Compound	Symmetry	System	Method	Remark	Result
cubic Ti2C (dititanium carbide)	No. 227	relaxed using the r2SCAN functional	HSE06 + Boltzmann transport with a constant mean free path	not checked against measurements	transverse orbital magnetoresistance Δρ/ρ (averaged over three axes, with field times mean free path at 100 T nm) 2.7 %; transverse orbital magnetoresistance Δρ/ρ (averaged over three axes, with field times mean free path at 1000 T nm) 55 %; longitudinal orbital magnetoresistance Δρ/ρ (averaged over three axes, with field times mean free path at 100 T nm) 0.97 %; longitudinal orbital magnetoresistance Δρ/ρ (averaged over three axes, with field times mean free path at 1000 T nm) 11 %
N-for-O substitution in the TiN(001)/a-ZrO2/TiN(001) stack (excess O: 5.2 nm⁻²)	-	4-fold Zr-coordinated site in a-ZrO2, 9.7 Å from the electrode's outermost plane at interface 2, 8.6×10¹³ cm⁻²	DFT-r2SCAN	one site in one model; the defect moves or rebonds away from this site; not checked against measurements	formation energy at the electrode's Fermi level (against N2 molecules and O2 molecules) 4.03 eV
PCl3 on amorphous HfO2 with 6.7 OH/nm²	-	intact molecule, surface coverage 0.84 nm^-2	r²SCAN+rVV10	one small patch, and a learned potential made the glass	shortest bond from adsorbate Cl to surface Hf 3.22 Å; largest change in P-Cl bond length on adsorption 0.063 Å
beta-MoSi2	P6222	interstitial Ni, with the pure elements as reservoirs	r²SCAN with HSE06 band edges	an unsure finite-size correction; a lower state may be missing; not checked against measurements	formation energy with Fermi level in mid gap 1.88 eV; most stable charge with Fermi level in mid gap 0.00 e
hydrolysis of the Ge-H bond of Ge(SiH3)F2-H (SiGe cluster model) in water	-	+3 explicit H2O, pure H2O, associative	LC-ωPBE-D3(BJ)/SMD//B3LYP-D4	this method missed its lab check	Gibbs energy of the reactant complex relative to the separated reactants (25 °C) 22.1 kJ/mol; Gibbs energy of the first transition state relative to the separated reactants (Ge-O forms and H transfer, 25 °C) 62.1 kJ/mol; Gibbs energy of the intermediate relative to the separated reactants (adduct, 25 °C) 30.9 kJ/mol; Gibbs energy of the second transition state relative to the separated reactants (Ge-H breaks and H transfer, 25 °C) 121.8 kJ/mol; Gibbs energy of the product complex relative to the separated reactants (25 °C) 5.5 kJ/mol
bare amorphous Al2O3	-	MoCl5 adsorbed on a full inhibitor layer of (dimethylamino)trimethylsilane (bound by SiMe3(NMe2) → SiC4H12N* + CH3*; 0.9 per nm²), 1.11 nm² cell, gas at 10 Pa	transition-state theory on optB88-vdW//r²SCAN+rVV10	not checked against measurements; one patch of a glass that a learned potential made; with estimated vibrations	log10 of the equilibrium fractional coverage by the intact molecule, ignoring reactions (400 °C) -2.9
adsorption system of O3 on hydroxylated In2O3(111) (bixbyite), 3.4 bridging OH nm^-2	-	intact molecule, surface coverage 0.56 nm^-2	rev-vdW-DF2//r²SCAN+rVV10	not checked against measurements	adsorption energy (negative if bound) -0.67 eV
H-terminated Si(111) (one H per top Si atom) with 5.2 H per nm² replaced by Cl	-	removal of one surface atom as SiCl2(g), in-plane supercell area: 1.15 nm2	r²SCAN+rVV10	not checked against measurements; an upper bound	removal energy (at the easiest site found, with any ligands taken from the surface) 6.04 eV
the reaction AlH(CH2CHCH2)* → AlH* + CH2CHCH2* on Al/Ir-terminated IrAl(110)	-	-	harmonic transition-state theory on optB88-vdW//rev-vdW-DF2	the same calculation in rev-vdW-DF2 missed its lab check on barriers	log10 of the forward rate constant in s⁻¹ (200 °C) 7.8; log10 of the forward rate constant in s⁻¹ (300 °C) 8.7; log10 of the forward rate constant in s⁻¹ (400 °C) 9.3; log10 of the backward rate constant in s⁻¹ (300 °C, per site at unit coverages) 6.1
alpha-quartz silicon dioxide	-	(N_{O}–Cu_{i}) defect complex, charge +1, spin 1/2, about C1 symmetry, nucleus: O with 2 Si at 1.63 to 1.67 Å and 1 Cu at 2.31 Å, 2.31 Å from the atom with the most spin	DFT-HSE06	-	net p spin on the atom (in its PAW sphere) 0.034 electrons
rutile MgF2	P42/mnm	W on Mg's site	r²SCAN with HSE06 band edges	an unsure finite-size correction; such peaks were too low in GaN	emission peak if radiative (electron capture at charge +2) 4.41 eV
P21/c ZrO2 with 6.25% of the cations replaced by La and 6.25% by Ta	-	lattice-matched to the polar phase's (001) plane under -2% biaxial strain, own minimum-energy orientation, cation disorder from a single Zr28La2Ta2O64 SQS	r²SCAN+rVV10	not checked against measurements	mean static permittivity (at fixed strain) 20.1; static permittivity normal to the film (at fixed strain, with its long axis along the film's normal and its twofold axis in the film's plane) 17.0; mean optical permittivity 4.96; lowest principal static permittivity (at fixed strain) 16.7; middle principal static permittivity (at fixed strain) 21.2; highest principal static permittivity (at fixed strain) 22.3
transition-state structure for vapor-phase formation of NH3 and Si(OSiH3)3(OCH2CH3) from CH3CH2OH and Si(NH2)(OSiH3)3	-	singlet path; second reactant: a molecular model of an amino group on oxide; surface modeled: silicon oxynitride	ωB97X-D3(BJ)	-	magnitude of the imaginary frequency 1178 cm-1; total Hirshfeld charge on the first reactant's atoms 0.04 e
SiH3N(CH3)2(a) → SiH2N(CH3)2(a) + H(a) on the Mo(321) facet	-	-	harmonic transition-state theory on RPBE//rev-vdW-DF2	it probably has a faster way to split	log10 of the forward rate constant in s⁻¹ (200 °C) 13.0; log10 of the forward rate constant in s⁻¹ (300 °C) 13.1; log10 of the forward rate constant in s⁻¹ (400 °C) 13.1; log10 of the backward rate constant in s⁻¹ (300 °C, per site at unit coverages) 5.2; log10 of the reaction probability per collision from the gas (300 °C) 0.0
the reaction CHCHCCCH2CHC* + O* → CCHCH2CCCHC* + OH* on Ir(111)	-	-	harmonic transition-state theory on RPBE//rev-vdW-DF2	a much lower path may exist	log10 of the forward rate constant in s⁻¹ (200 °C, per site at unit coverages) -3.7; log10 of the forward rate constant in s⁻¹ (300 °C, per site at unit coverages) -0.7; log10 of the forward rate constant in s⁻¹ (400 °C, per site at unit coverages) 1.4; log10 of the backward rate constant in s⁻¹ (300 °C, per site at unit coverages) 3.4
hexagonal wurtzite Ga0.67Sc0.33N(0001) slab between the Ta-terminated (111) surfaces of two TaN electrodes shorted together	-	8 cation planes thick, ordered alloy with zigzag chains of the rarer cation, rock-salt TaN strained to fit the film, single domain, planes counted from the interface that the polarization points away from	r²SCAN+rVV10	not checked against measurements; the electrode is strained by up to 6.5%; an interface reacted	out-of-plane polar cation-anion offset in cation plane 7 0.57 Å; out-of-plane polar cation-anion offset in cation plane 8 -1.67 Å
gaseous [AlMeCl2]2	-	-	PBE0-D3(BJ)	-	dipole moment 0.07 D; HOMO energy -8.65 eV; calculated HOMO-LUMO gap 7.99 eV; zero-point energy 208.0 kJ/mol; standard entropy at 298 K 493 J/(mol K); harmonic wavenumber of the strongest infrared band 490 cm-1
substitutional H on an O site (H_O) in low-density amorphous InGaZnO4 (5.53 g/cm³)	-	H bound to Ga/Zn at 1.66/1.83 Å, q = 0, no O closer to H than the one at 2.65 Å	DFT-r2SCAN	a learned potential made the glass	Bader charge of H -0.47 e
H3O⁺-assisted cleavage of the Si–O bond by H3PO4 in water for the SiF3-OSi(OH)3 cluster model of SiO2	-	explicit solvation by 3 extra waters, 1 molar etchant in preassociated form, associative channel	ωB97M-V/C-PCM//B3LYP-D4	this method missed its lab check	Gibbs energy barrier at 25 °C (largest rise from the reactants or any minimum reached first) 64.9 kJ/mol; log10 of the Eyring rate per bond in s⁻¹ (25 °C, 1 mol/L of preassociated etchant) 1.4
vacancy-compensated Ca-doped Hf0.25Zr0.75O2 (monoclinic, P21/c) with 3.12% Ca on cation sites and 1.56% vacancies on O sites	-	stress-free, Zr24Hf7CaO63 SQS supercell, one configuration	DFT-HSE06	-	mean static permittivity (at fixed strain) 18.6; lowest principal static permittivity (at fixed strain) 15.8; middle principal static permittivity (at fixed strain) 19.4; highest principal static permittivity (at fixed strain) 20.7
the reaction C2H5* + O* → C2H4* + OH* on Cu(111)	-	-	rev-vdW-DF2	not checked against measurements	reaction energy (each species adsorbed separately) -0.46 eV
layered hexagonal GaN doped with 8.33 cat% Lu, held flat	-	wz (0001) in-plane lattice, ε_∥ = +1%, 1 SQS, Ga44Lu4N48	r²SCAN+rVV10	not checked against measurements	lattice constant a 3.253 Å; lattice constant c 4.953 Å
the gas-phase reaction SnH3(NH2) → SnH2(NH2) + H	-	-	a collision-limit estimate on PBE0-D3(BJ)	not checked against measurements	log10 of an upper bound on the high-pressure rate constant in s⁻¹ (200 °C) -15.6; log10 of an upper bound on the high-pressure rate constant in s⁻¹ (300 °C) -10.0; log10 of an upper bound on the high-pressure rate constant in s⁻¹ (400 °C) -6.0
AlN(0001) with θ(NH2) = 0.75 and θ(NH3) = 0.25 on top-layer Al, holding the chemisorbed fragment from N-H* + MoF6 → N-MoF5* + HF	-	reaction MoF5* + H2 → MoHF4* + HF, surface cell area 1.00 nm², p = 10 Pa	transition-state theory on optB88-vdW//r²SCAN+rVV10	not checked against measurements; a lower path may exist; the polar slab has an unscreened field; the precursor's own reaction is doubtful; the reference surface relaxed to a lower form	Arrhenius activation energy of the reaction from the adsorbed state (250 °C) 1.35 eV; log10 of the rate constant of the reaction from the adsorbed state in s⁻¹ (250 °C) -3.3; log10 of the reaction probability per collision (250 °C) -16.2
bare monoclinic ZrO2(-111)	-	surface Zr atom (bonded to 6 O, and to S of the adsorbate; 1.3 Å below the adsorbate-free surface's top heavy atom) beside reacted H2S (split into SH (on Zr) and H (on O)), coverage 0.75 per nm²	r²SCAN ΔSCF on r²SCAN+rVV10 geometries	its lab check passed, but had no case like this; its calibration, in a metal, may not carry over; other products may be lower; less sure for a transition metal in a compound	core-level Zr 3d5/2 binding energy (from the vacuum level of the adsorbate-free surface, calibrated to one measured line) 186.55 eV
bcc tungsten	-	S_{W}	DFT-PBEsol	this method missed its lab check	change in formation energy at a hydrostatic volume change of -1.5% -64 meV; change in formation energy at a hydrostatic volume change of +1.5% 43 meV; change in formation energy at -2% biaxial strain in the (110) plane in the most favourable orientation -174 meV; change in formation energy at +2% biaxial strain in the (110) plane in the most favourable orientation -18 meV; change in formation energy at -1% strain under uniaxial stress along [100] in the most favourable orientation -32 meV; change in formation energy at +1% strain under uniaxial stress along [100] in the most favourable orientation 3 meV
the gas-phase dissociation Zr(NH2)2(NMe2)⁻ → Zr(NH2)2⁻ + NMe2	-	-	ωB97M-V//ωB97X-D3(BJ)	not checked against measurements	dissociation energy at 0 K 3.56 eV
reaction HiPr-amd* → iPr-amd* + H* on Al/Co-terminated CoAl(110)	-	HiPr-amd: N,N'-diisopropylacetamidine, iPr-amd: N,N'-diisopropylacetamidinate	rev-vdW-DF2	not checked against measurements; the program warned about an electronic state	reaction energy (each species adsorbed separately) -0.65 eV
Ru in place of one W atom 1.2 Å below the Si-terminated tetragonal WSi2(112) surface	-	-	BEEF-vdW on rescaled rev-vdW-DF2 geometries	the same calculation in rev-vdW-DF2 missed its lab check on pure metals	substitution energy (Ru taken from solid Ru, W returned to solid W) -0.79 eV; segregation energy (from the like site 5.1 Å deep, negative if this site is favored) -0.40 eV
clean (0001) surface of ruthenium	-	surface Ru atom (bonded to 9 Ru, and to 2 C and Mo of the adsorbate; 0.2 Å above the adsorbate-free surface's top heavy atom; one of 2 alike) beside intact adsorbed Mo(C6H6)2, θ = 0.99 nm⁻²	r²SCAN+rVV10	partly dissociated, with a bond stretched by over 18%; at best metastable, as a reacted form is lower	shortest bond length Ru-Ru 2.65 Å; longest bond length Ru-Ru 2.78 Å; shortest bond length Ru-C (to the adsorbate) 2.14 Å; longest bond length Ru-C (to the adsorbate) 2.18 Å; bond length Ru-Mo (to the adsorbate) 2.94 Å
amorphous In-Ga oxide (In:Ga = 3:1)	-	Ga atom (bonded to 5 O; 3.97 Å from the defect) at an O vacancy (charge +2; the missing O was bonded to 1 In and 2 Ga; nearest metals Ga at 2.0 Å, Ga at 2.1 Å, In at 2.2 Å, Ga at 3.2 Å and In at 3.2 Å)	DFT-r2SCAN	not checked against measurements; a learned potential made the glass; without the cell's charged background, about 0.2 eV higher per unit of positive charge; with the core hole its sign may differ	initial-state Ga 1s binding-energy shift (relative to its element's mean in the defect-free film) -0.01 eV; initial-state Ga 1s binding-energy shift (relative to the same atom without the defect) 0.20 eV
gas-phase electron-impact dissociative ionization AlH(NiPr2) + e⁻ → H⁺ + Al(NiPr2) + 2e⁻	-	-	ωB97M-V//ωB97X-D3(BJ)	not checked against measurements	thermochemical threshold energy at 0 K 15.05 eV